Computed values

Task: estimate the PBEsol result for Zn at the Σ13 (510) symmetric tilt grain boundary about [001] in fcc Cu (one solute per 0.98 nm² of boundary area) (remark: the same calculation in r2SCAN missed its lab check).
Answer: solute binding energy at the most stable site relative to a substitutional site in bulk Cu, negative if bound -0.23 eV